Computed values

a hexagonal InGaO$_3$(10-10) slab (space group P6$_3$/mmc) was studied in band alignment in G0W0 (on r2SCAN's bands), where its ionisation energy of the most stable surface (G₀W₀) equals 7.84 eV and its depth of the G0W0 quasiparticle conduction band edge below the vacuum level equals 4.11 eV.
Within the study of a defect (r2SCAN+rVV10, against HSE06's band edges), a cadmium interstitial in tungsten diselenide (space group P6$_3$/mmc) is found to have a defect formation energy E$_f$ (E$_F$ at midgap, most favorable chemical potentials) of 3.29 eV and an interstitial formation energy at mid-gap (elemental reference) of 2.76 eV.
Ba$_6$Ca$_7$ (space group R-3m) was studied in GGA-PBEsol, where its magnetization M equals 0.00 μB/atom.
Within r²SCAN, Ca3Cd (space group Pm-3m) is found to have a calculated density of 2.85 g/cm3, an energy relative to competing phases of 81 meV/atom, an E$_{coh}$ per atom of 1.95 eV/atom and a DOS at the Fermi level of 0.98 per eV per atom.
Within GW (G0W0 from r2SCAN), LaP7 (space group P21/c) (start: r²SCAN) is found to have a theoretical bandgap of 1.44 eV.
Within r2SCAN+rVV10, DyAgTe$_2$ (space group P-42$_1$m) is found to have a shear modulus of elasticity of 24 GPa and a Young's modulus of 61 GPa.
Ta$_3$Te$_4$ (space group P6$_3$/m) was studied in r²SCAN, where its shear modulus of elasticity equals 41 GPa and its Young's modulus equals 103 GPa.
Ba$_2$SnTe$_3$ (space group P-3m1) was studied in HSE, where its theoretical bandgap equals 1.91 eV.
AgHg$_2$AlS$_4$ (space group Pmn2$_1$) was studied in HSE, where its magnetization M equals 0.00 μB/atom.
Within r²SCAN, a Zr$_3$Ge$_2$(001) slab (space group P4/mbm) (slab: large) is found to have a meta-GGA (r2SCAN) adsorption energy for *H of -1.26 eV.
Within r2SCAN+rVV10, Cu2GaAlO4 (space group P2/m) is found to have a shear modulus of elasticity of 77 GPa and a Young's modulus of 202 GPa.
Within G0W0 from r2SCAN, elpasolite Rb$_2$NaSmF$_6$ (remark: 4f levels left out) is found to have a minimum direct band gap E$_g$ (G0W0 on r2SCAN) of 10.88 eV and a smallest vertical gap minus band gap by single-shot GW on r2SCAN orbitals of 0.00 eV.
Within r²SCAN, ScSbO$_3$ (space group Pmmn) is found to have a mean atomic volume of 13.2 Å³/atom.
PdSnSe$_2$ (space group Pbcm) was studied in r²SCAN, where its mean atomic volume equals 22.8 Å³/atom.
Experiment gives SmBr3 (rhombic, Cmcm) a density of 5.4 g/cm³. samarium(III) bromide (space group Cmcm) (non-spin-polarized) was studied in r2SCAN+rVV10, where its calculated density equals 5.56 g/cm3.
Within r²SCAN, YFe$_2$Si$_2$ (space group I4/mmm) is found to have a largest atom-resolved magnetic moment of 2.60 μ_B, a saturation magnetic polarisation J$_s$ of 0.75 T, a spin polarization ratio at the Fermi energy (absolute value) of 14 % and an energetic preference for ferromagnetism over the lowest-lying alternative ordering of 37 meV per magnetic atom.
a ZrCoGe(101) slab (space group Pnma) was studied in RPBE (remark: on (101), O next to Zr, H to Co and Zr), where its RPBE activation energy for H$_2$O* dissociation equals 0.15 eV, its H$_2$O dissociation TS energy (RPBE) equals -0.548 eV and its RPBE dissociative adsorption energy of H$_2$O (adjacent fragments) equals -2.15 eV.
Within r²SCAN, Mn$_6$Zn$_2$CN (space group P4/mmm) is found to have a bulk elastic modulus of 118 GPa.
Within r²SCAN, TlCaBr3 (space group Pnma) is found to have a calculated density of 4.78 g/cm3, an energy relative to competing phases of 10 meV/atom and an E$_{coh}$ per atom of 3.42 eV/atom.
Within r²SCAN, HfTaAlC (space group P-6m2) is found to have a mean atomic volume of 15.2 Å³/atom.
As measured, ZrMo2O8 (phase not stated) has a density of 3.9 g/cm³. Within r²SCAN, orthorhombic zirconium molybdate is found to have a calculated density of 3.42 g/cm3, an energy relative to competing phases of 8 meV/atom and an E$_{coh}$ per atom of 6.13 eV/atom.
Within r²SCAN, a D03 Fe$_3$Ga(210) slab (space group Fm-3m) is found to have a surface energy of 1.97 J/m².
Within HSE, Bi2O2(SO4) (space group C2/c) is found to have a theoretical bandgap of 4.12 eV.
Within HSE, MgCdSeS (space group Pmn2$_1$) is found to have a theoretical minimum vertical gap between the valence and conduction bands of 2.41 eV, a theoretical E$_{gap}$ with SO coupling of 2.37 eV, a calculated density of 4.00 g/cm3 and an energy relative to competing phases of 41 meV/atom.
Within r²SCAN, the (211) surface of LuAg8Mg16Ga7Te32 (space group I-42m) is found to have a surface energy of 0.42 J/m².
a Zr$_5$Sb$_3$Se(11-22) slab (space group P6$_3$/mcm) was studied in r²SCAN, where its E$_{vac}$ − E$_F$ equals 3.88 eV.
a Mn$_3$Fe(100) slab (space group Immm) was studied in r²SCAN, where its E$_{vac}$ − E$_F$ equals 3.82 eV.
a NbPdSi(210) slab (space group Pnma) was studied in RPBE, where its ΔE_C (RPBE) equals 1.99 eV.
Within HSEsol, K7Ca8Bi8CrCl48 (space group P1) is found to have a theoretical bandgap of 1.83 eV.
Within r2SCAN+U, Mn$_{24}$Si$_8$O$_{32}$ClF$_{15}$ (space group P1) is found to have a calculated density of 4.04 g/cm3 and an energy relative to competing phases of 5 meV/atom.
Within r²SCAN, a Th$_3$RuTe$_2$(10-1) slab (space group C2/m) is found to have a surface energy of 0.77 J/m².
Within r²SCAN, an oxygen self-interstitial in Bi$_2$Mg$_4$O$_9$ (space group P-3c1) is found to have a binding energy E$_b$ of one inserted O atom of -1.89 eV, a relaxation volume of one O interstitial of 7.6 Å³ and a net spin moment change of the simulation cell after inserting one oxygen atom of 0.00 μ_B.